Relaxed structures from a DFT study of HBr adsorbed on bare IrO2(110)

They can include metastable forms and reference structures, such as a clean host or a free molecule. Learned potentials proposed many of the starting structures, and made any amorphous part.

A slab (BrHIr36O72), relaxed in RPBE with the first 36 atoms held:
110
Lattice="11.5876 0 0 -4.448 10.6999 0 0 0 26.4394" pbc="T T F"
O 0 0 5.085
O 8.915 1.784 5.085
O 6.243 3.566 5.085
O 3.569 5.35 5.085
O 0.897 7.134 5.085
O -1.776 8.916 5.085
O 2.438 0.76 6.315
Ir 4.457 0.892 6.315
Ir 10.251 0.892 6.315
O 6.477 1.023 6.315
O -0.234 2.543 6.315
Ir 1.785 2.675 6.315
Ir 7.579 2.675 6.315
O 3.804 2.807 6.315
O 8.681 4.327 6.315
Ir -0.888 4.458 6.315
Ir 4.905 4.458 6.315
O 1.132 4.589 6.315
O 6.008 6.109 6.315
Ir 2.233 6.242 6.315
Ir 8.027 6.242 6.315
O -1.542 6.373 6.315
O 3.335 7.893 6.315
Ir -0.439 8.024 6.315
Ir 5.355 8.024 6.315
O 7.373 8.157 6.315
O 0.663 9.677 6.315
Ir -3.112 9.808 6.315
Ir 2.683 9.808 6.315
O 4.701 9.939 6.315
O 0 0 7.544
O 8.915 1.784 7.544
O 6.243 3.566 7.544
O 3.569 5.35 7.544
O 0.897 7.134 7.544
O -1.776 8.916 7.544
O 4.343 0.721 8.279
O 1.672 2.503 8.277
O -0.993 4.315 8.284
O 7.898 6.049 8.282
O 5.262 7.872 8.284
O 2.566 9.639 8.277
O 6.869 1.616 9.476
Ir 3.097 1.746 9.514
Ir 8.887 1.747 9.533
O 4.2 3.397 9.475
Ir 0.424 3.528 9.51
Ir 6.216 3.528 9.548
O 1.526 5.182 9.47
Ir 3.546 5.31 9.533
Ir 9.327 5.321 9.522
O -1.154 6.967 9.473
Ir 0.87 7.095 9.537
Ir 6.677 7.089 9.522
O 7.773 8.742 9.473
Ir -1.801 8.88 9.537
Ir 3.992 8.879 9.51
O 5.095 10.532 9.469
Ir 1.32 10.664 9.514
Ir 7.113 10.66 9.537
O 1.992 0.093 9.594
O -0.68 1.876 9.59
O 8.233 3.658 9.588
O 5.562 5.441 9.588
O 2.889 7.226 9.59
O 0.218 9.009 9.594
O -0.827 4.546 10.748
O 5.412 8.116 10.748
O 4.517 0.982 10.758
O 1.841 2.761 10.751
O 8.02 6.231 10.774
O 2.739 9.894 10.751
O 8.87 1.692 11.529
O 3.502 5.274 11.529
O 0.84 7.058 11.53
O -1.827 8.84 11.53
O 7.091 10.619 11.53
O 6.183 3.479 11.562
Ir 4.402 0.81 12.711
Ir 1.725 2.59 12.701
Ir -0.95 4.376 12.69
Ir 5.301 7.937 12.69
Ir 2.626 9.722 12.7
O 2.39 0.687 12.804
Ir 10.207 0.799 12.792
O -0.285 2.472 12.803
Ir 7.562 2.563 12.784
O 8.641 4.228 12.77
Ir 4.808 4.401 12.785
O 5.931 6.036 12.77
Ir 2.164 6.166 12.792
Ir 7.967 6.152 12.82
O -1.598 6.283 12.822
O 3.288 7.82 12.803
Ir -0.499 7.943 12.789
O 7.311 8.071 12.823
O 0.613 9.604 12.804
Ir -3.166 9.722 12.789
O 6.424 0.929 12.874
O 3.736 2.722 12.874
O 1.061 4.502 12.859
O 4.646 9.842 12.859
O 8.88 1.691 13.966
O 3.497 5.282 13.966
O 0.851 7.075 13.964
O -1.811 8.864 13.961
O 7.102 10.636 13.964
O 6.155 3.437 14.083
H 6.584 4.079 14.696
Br 7.898 6.048 15.291
